DFT results

MnFe2PdNi2 in Pmmm, orthorhombic was studied in PBEsol (remark: not the ground state), where its ρ_calc equals 9.271 g/cm³, its nearest-neighbor distance averaged over all atoms equals 2.459 angstrom, its lattice constant a equals 2.558 angstrom, its b lattice parameter equals 3.579 angstrom, its lattice parameter c equals 7.639 angstrom and its ⟨d⟩ from the Pd site to its 12 NNs equals 2.594 angstrom. Within r2SCAN, double perovskite LiLa2NbO6 ((001) biaxial strain, ε = -1.2%) is found to have an elastic strain energy of 2.229 meV/atom and a half-trace of the in-plane stress tensor (compression negative) of -2.114 GPa. Within PET-OMat-S (machine-learned potential), Ca2Ni4AgAs3 in P-4m2 is found to have an atomic volume of 16.8 Å³/atom. Within r2SCAN, Cs4Li2PBi in Amm2, orthorhombic is found to have a median of the optical transition energies of 3.146 eV. Sc2Pt2Ge3 in Cmcm was studied in r2SCAN, where its heat of formation equals -0.84 eV per atom. MoReIrGe in F-43m, cubic was studied in OFR2, where its atomic volume equals 14.7 Å³/atom. Within HSE06+D3(BJ), O in Cmcm is found to have a calculated direct band gap of 1.942 eV. Within TM, Tl5Sn3 in P4/mmm, tetragonal is found to have a DOS within ~0.2 eV of EF of 0.488 states/eV per atom. Within PET-OMat-S+D3(BJ) (machine-learned potential), C8H12O4 in P-1 (at 2 GPa) is found to have a lowest Γ-point phonon frequency excluding acoustic modes (imaginary reported as negative) of 105.0 cm^-1. Within PBEsol+DMFT, ordered VS0.5Se1.5 in Pmm2, orthorhombic (using the Mo2SSe3 cell parameters) is found to have a largest screened d-shell local moment in the paramagnetic phase of 0.624 μ_B, a max. d-shell μ_inst of 1.881 μ_B and a QP mass enhancement of 1.647. Within r2SCAN, MoAu5 in P-62m (+2% biaxial strain in the (0001) plane) is found to have a lattice strain Δd/d0 of the (0001) planes of -1.917 %. Pb2YNbO6 in C2/m, monoclinic (+2.4% (001) biaxial strain, out-of-plane dimension fixed) was studied in LDA, where its calculated direct band gap equals 2.184 eV.